TiAl3-type Pd3In (I4/mmm)
functional: r2SCAN
density of states within about 0.4 eV of the Fermi level: 0.475 states/eV per atom

LaCoN3 (100) (P-1), 12.1 Å film
functional: LDA+U
remark: doubtful: it includes the strain energy of another functional's geometry
surface energy: 0.77 J/m2

InGaAs2 (R3), Si substituting for Ga (site 1 of 2), 12.5% Si
functional: HSE06
calculated gap between filled and empty levels: 0.000 eV

zinc-blende ZnO, silver atom occupying a zinc lattice site (Ag_Zn), 1 in 16
functional: optB88-vdW
remark: doubtful: the moment doesn't fit the electron count, so bands are partly filled on this k-mesh
calculated widest gap near the Fermi level: 0.504 eV
calculated gap between filled and empty levels: 0.000 eV
measured: undoped ZnO (zinc blende, F-43m): band gap = 3.27 eV

NaAgF2 (100) (C2/m), 8.2 Å film
functional: HSEsol
ionization energy: 6.85 eV

Y8C3N (R-3m)
functional: HSE06
elastic constant C33: 138.1 GPa
elastic constant C44: 24.19 GPa
Poisson's ratio (Hill average): 0.254

In5Ga2P7 (P1), lead atom occupying an indium lattice site (Pb_In) (site 3 of 5), 1 in 10
functional: PBEsol
substitution energy: 1.49 eV

YbGa (Pm-3m)
functional: PBEsol
remark: doubtful: two programs disagree under PBEsol
formation energy: -0.58 eV/atom

CsAuTe (001) (Pmma), 14.5 Å film
functional: r2SCAN
ionization energy: 3.58 eV

HfAuAl (F-43m), neutral gold on the aluminum site (Au_Al), 48-atom cell, from the pure elements
functional: PET-OMat-S (machine-learned potential)
formation energy: 0.61 eV

Ir5Ge7 (I4mm), neutral germanium vacancy defect (v_Ge) (5-fold site), 36-atom cell, Ge-rich
functional: r2SCAN
formation energy: 2.27 eV

Mg3BN3 (P4/mmm), nickel atom occupying a boron lattice site (Ni_B), 1 in 4
functional: HSE06
remark: doubtful
calculated widest gap near the Fermi level: 0.935 eV

Y6GeTe3Se2 (C2/m), chlorine atom occupying a tellurium lattice site (Cl_Te) (site 1 of 2), 1 in 9
functional: LDA
density of states within about 0.4 eV of the Fermi level: 0.430 states/eV per atom

γ-Ni2SiO4, manganese atom occupying a nickel lattice site (Mn_Ni), 1 in 8
functional: PBEsol
substitution energy: -1.28 eV

CrF5 (C2/c), neutral F vacancy (site 3 of 3), 36-atom cell
functional: r²SCAN-L
net spin moment of the cell: 7 μB
largest spin moment on one atom: 1.688 μB

CuPtF6 (P-1), vanadium atom occupying a platinum lattice site, 1 in 6
functional: r²SCAN+rVV10
remark: doubtful
net spin moment of the cell: 5 μB
largest spin moment on one atom: 0.782 μB

Mn3GeC (R-3m)
functional: PBEsol+DMFT
largest lasting moment of a d shell in the paramagnet: 2.772 μB
largest instantaneous moment of a d shell: 3.149 μB

LaRu2In2B (P4/mmm), Ga substituting for B, 1 in 4
functional: HISS
density of states within about 0.4 eV of the Fermi level: 0.251 states/eV per atom

Sn4Si4CGe7 (Pm), neutral tin vacancy defect (v_Sn) (site 2 of 4), 32-atom cell, from the pure elements
functional: r2SCAN
formation energy: 2.29 eV

Ti2IrRhNi2Al2 (P-4m2), niobium atom occupying a titanium lattice site (Nb_Ti), 1 in 8
functional: r²SCAN+SOC
remark: doubtful: it includes the strain energy of another functional's geometry
substitution energy: 1.13 eV

MgPt3 (Pm-3m)
functional: PBEsol
density of states within about 0.4 eV of the Fermi level: 0.761 states/eV per atom
shear modulus (Hill average): 95.24 GPa
Young's modulus (Hill average): 248.6 GPa
elastic constant C11: 297.4 GPa
elastic constant C12: 170.1 GPa
elastic constant C44: 124.8 GPa

Cr3Rh4 (C2/m)
functional: MS-PBEl
remark: doubtful: it includes the strain energy of another functional's geometry
formation energy: 0.08 eV/atom

Nb4VW3 (Cmmm)
functional: HISS
calculated band gap: 0.00 eV

In2AlPSb2 (Pm)
functional: r2SCAN
calculated band gap: 0.28 eV